According to r2SCAN, tetragonal potassium sodium tantalum selenide (KNa₂TaSe₄) [I-42m, tetragonal] has a ΔEf of -1.22 eV atom⁻¹.
According to r2SCAN, monoclinic rubidium barium cerium oxide (Rb₂Ba₂CeO₅) [C2, monoclinic] has a ΔEf of -2.62 eV atom⁻¹.
At the r2SCAN level, rhombohedral lithium indium molybdenum oxide (Li₃In₃Mo₂O₁₂) [R3, rhombohedral] shows a ΔEf of -2.03 eV atom⁻¹.
According to r2SCAN, tetragonal Sr₂Mg₂Rh intermetallic [P4/nmm, tetragonal] has a ΔEf of -0.19 eV atom⁻¹.
According to vdW-DF-cx, trigonal KBa₂Se₂Cl [P3m1, trigonal] has a ΔEf of -2.03 eV atom⁻¹.
According to HSE06, tetragonal copper mercury aluminum telluride (CuHg₂AlTe₄) [I-42m, tetragonal] has a ΔEf of -0.39 eV atom⁻¹.
According to r2SCAN, orthorhombic Ba₃Al₂Sn₂ intermetallic [Immm, orthorhombic] has a ΔEf of -0.64 eV atom⁻¹.
According to r2SCAN, orthorhombic Ca(NH₂)Br [Imma, orthorhombic] has a ΔEf of -1.21 eV atom⁻¹.
According to r2SCAN, tetragonal Li₂In₃ intermetallic [P4/mmm, tetragonal] has a ΔEf of -0.28 eV atom⁻¹.
According to PBEsol, cubic yttrium cobalt hydride (YCo₂H₆) [Fm-3m, cubic] has a ΔEf of -0.34 eV atom⁻¹.
At the r2SCAN+rVV10 level, Rb3AuO [P63/mmc] shows a ΔEf of -0.76 eV atom⁻¹.
At the r2SCAN level, tetragonal Pd₂CuHg intermetallic [I4/mmm, tetragonal] shows a ΔEf of -0.16 eV atom⁻¹.
According to r2SCAN, orthorhombic vanadium copper silicide (V₂CuSi₂) [Immm, orthorhombic] has a ΔEf of -0.34 eV atom⁻¹.
According to r2SCAN, orthorhombic RaHgTeS [Cmc2₁, orthorhombic] has a ΔEf of -1.25 eV atom⁻¹.
At the r2SCAN level, hexagonal barium aluminum germanide (BaAlGe) [P-6m2, hexagonal] shows a ΔEf of -0.57 eV atom⁻¹.
According to r2SCAN+rVV10, rhombohedral LiAlP₂S₆ [R3, rhombohedral] has a ΔEf of -0.76 eV atom⁻¹.